(101) surface of α-cristobalite SiO₂ with 4.9 Q³ silanols/nm², band of the rock of CH3 bonded to Si (the higher in wavenumber of 2 such; 4 modes per cell) at the reacting site after the step O-H* + SiMe3(NC4H8) → O-SiMe2(NC4H8)* + CH4, 1.6 nm² surface cell by r2SCAN+rVV10 (remark: not checked against measurements; the product may have lower forms) => IIR per cell (E ⊥ surface) 42 km/mol
otherwise H-passivated (110) surface of Si, band of the Si-H stretch of SiH bonded to three Si (one mode per cell) beside the reacting site before the step SnH4(g) → SnH3* + H* (at two bonded surface atoms (bare Si and bare Si)), 1.3 nm² surface cell by r2SCAN+rVV10 (remark: not checked against measurements) => IIR per cell (E ⊥ surface) 10 km/mol
bare Mo(110), band of the symmetric Mo-N stretch of NH bonded to three Mo (one mode per cell) at the reacting site after the step NH2* → NH* + H* (earlier: NH2 is adsorbed alone), 1.1 nm² cell by rev-vdW-DF2 (remark: not checked against measurements; the product may have lower forms) => IIR per cell (E ⊥ surface) 0.7 km/mol
β-Si₃N₄(0001) surface terminated with 6.0 NH₂ and 6.0 NH per nm², band of the free N-H stretch of hydrogen-bonded NH2 bonded to Si (one mode per cell) at the reacting site before the step N-HfCl(NH2)2* + NH3 → N-Hf(NH2)3* + HCl (earlier: HfCl4 binds at N-H and loses Cl as HCl, then NH3 replaces the grafted group's Cl with NH2, releasing HCl (twice)), 1.5 nm² surface cell by DFT (PBEsol) (remark: not checked against measurements; rough, from few k-points) => absolute IR intensity A per cell (E ∥ surface, both directions summed) 32 km/mol